Within DFT (r2SCAN), MnP-type NiSi [No. 62] ((001) biaxial strain, ε∥ = -0.5%) is found to have an electronic DOS in a window of about ±0.4 eV centered on the Fermi energy of 0.254 states/eV per atom.

Within DFT-PBE, TaTiSi2 [Cmmm] is found to have a cell volume per atom of 15 Å^3/atom.

A nanosheet of Bi5SbSeTe8 was studied in HSEsol, where its theoretical largest spacing between adjacent energy levels near the Fermi level equals 1.242 eV and its theoretical gap between the highest occupied and lowest unoccupied levels equals 1.242 eV.

A (10-10)-oriented surface of HfC [No. 186] (thickness t = 9.8 Å) was studied in DFT (r2SCAN) (remark: doubtful: it includes the strain energy of another functional's geometry), where its specific surface energy equals 2.2 J/m^2. Experiment gives HfC (phase not stated) a mean surface energy of 1.825 J/m² (1773 K, multiphase equilibrium).

A sheet of HfTaSe4 was studied in MS2 (remark: doubtful), where its electronic DOS in a window of about ±0.4 eV centered on the Fermi energy equals 0.382 states/eV per atom.

Within DFT (r2SCAN), MoSi7C8 [No. 160] is found to have an E_f of -0.2 eV atom⁻¹.

A Pt atom occupying a Ru lattice site (Pt_Ru) (site 4 of 7) in RhRu5 [No. 25] (x_Pt = 5%) was studied in optB88-vdW, where its electronic DOS in a window of about ±0.4 eV centered on the Fermi energy equals 0.958 states/eV per atom.

A (001)-oriented surface of rocksalt HfN (thickness t = 13.5 Å) was studied in DFT-PBEsol, where its mean nearest-neighbour (NN) spacing equals 2.195 Å, its extent of the slab's atomic coordinates along the surface normal equals 11.37 Å and its minimum nearest-neighbour distance equals 2.106 Å.